1. Mo₂WMn₆Si₃ [C2/m]: BEEF-vdW DOS within ~0.4 eV of E_F 0.607 states/eV per atom, mixing enthalpy with respect to P4/mmm WMn₂Si and P4/mmm MoMn₂Si 0.426 meV/atom
2. YPd₅Al [P4/mmm]: r²SCAN DOS within ~0.4 eV of E_F 0.339 states/eV per atom
3. ScFe₄P₂ [P4₂/mnm], copper-for-iron substitution (Cu_Fe), 1 in 16: HSE06 DOS within ~0.4 eV of E_F 0.276 states/eV per atom, spin polarisation near the Fermi level -42.91 %, net spin magnetic moment per cell 40.48 μB, largest on-site spin moment 2.973 μB
4. 2H-Ag, tin on a lattice site (Sn_Ag), 1 in 36: r2SCAN+rVV10 (remark: doubtful) DOS within ~0.4 eV of E_F 0.251 states/eV per atom